Simulation summary

With r²SCAN+U+rVV10, we obtain for CoS₂O₆F₂ [P-3] a vibrational contribution to the free energy at 50 K of 92 meV per atom, a vibrational contribution to the free energy at 100 K of 91 meV per atom, a vibrational contribution to the free energy at 200 K of 81 meV per atom, a vibrational contribution to the free energy at 298 K of 65 meV per atom, a vibrational contribution to the free energy at 600 K of -16 meV per atom and a vibrational contribution to the free energy at 1000 K of -174 meV per atom.
Calculations on Cr3B4 [Immm] with DFT (r2SCAN) yield a vibrational contribution to the free energy at 50 K of 89 meV per atom, a vibrational contribution to the free energy at 100 K of 88 meV per atom, a vibrational contribution to the free energy at 200 K of 84 meV per atom, a vibrational contribution to the free energy at 298 K of 74 meV per atom, a vibrational contribution to the free energy at 600 K of 11 meV per atom and a vibrational contribution to the free energy at 1000 K of -125 meV per atom.
Calculations on B2 CdEr with DFT (r2SCAN) yield a vibrational contribution to the free energy at 50 K of 14 meV per atom, a vibrational contribution to the free energy at 100 K of 5 meV per atom, a vibrational contribution to the free energy at 200 K of -28 meV per atom, a vibrational contribution to the free energy at 298 K of -74 meV per atom, a vibrational contribution to the free energy at 600 K of -258 meV per atom and a vibrational contribution to the free energy at 1000 K of -562 meV per atom.
Calculations on Ba₂P₂Se₆ [P2₁/c] with r²SCAN+rVV10 yield a vibrational contribution to the free energy at 50 K of 31 meV per atom, a vibrational contribution to the free energy at 100 K of 25 meV per atom, a vibrational contribution to the free energy at 200 K of 1 meV per atom, a vibrational contribution to the free energy at 298 K of -34 meV per atom, a vibrational contribution to the free energy at 600 K of -182 meV per atom and a vibrational contribution to the free energy at 1000 K of -438 meV per atom.
Calculations on Re₃As₇ [Im-3m] with DFT (r2SCAN) yield a vibrational contribution to the free energy at 50 K of 33 meV per atom, a vibrational contribution to the free energy at 100 K of 30 meV per atom, a vibrational contribution to the free energy at 200 K of 14 meV per atom, a vibrational contribution to the free energy at 298 K of -13 meV per atom, a vibrational contribution to the free energy at 600 K of -140 meV per atom and a vibrational contribution to the free energy at 1000 K of -366 meV per atom.
Calculations on VCrMn₂Se₆ [R3] with DFT (r2SCAN) yield a vibrational contribution to the free energy at 50 K of 29 meV per atom, a vibrational contribution to the free energy at 100 K of 25 meV per atom, a vibrational contribution to the free energy at 200 K of 5 meV per atom, a vibrational contribution to the free energy at 298 K of -26 meV per atom, a vibrational contribution to the free energy at 600 K of -164 meV per atom and a vibrational contribution to the free energy at 1000 K of -406 meV per atom.
With DFT (r2SCAN), we obtain for In₃Ca₉O₂ [C2/m] a vibrational contribution to the free energy at 50 K of 30 meV per atom, a vibrational contribution to the free energy at 100 K of 25 meV per atom, a vibrational contribution to the free energy at 200 K of 4 meV per atom, a vibrational contribution to the free energy at 298 K of -27 meV per atom, a vibrational contribution to the free energy at 600 K of -167 meV per atom and a vibrational contribution to the free energy at 1000 K of -412 meV per atom.
Calculations on Cr₃GaMg₂S₈ [R-3m] with DFT (r2SCAN) yield a vibrational contribution to the free energy at 50 K of 46 meV per atom, a vibrational contribution to the free energy at 100 K of 44 meV per atom, a vibrational contribution to the free energy at 200 K of 33 meV per atom, a vibrational contribution to the free energy at 298 K of 13 meV per atom, a vibrational contribution to the free energy at 600 K of -91 meV per atom and a vibrational contribution to the free energy at 1000 K of -286 meV per atom.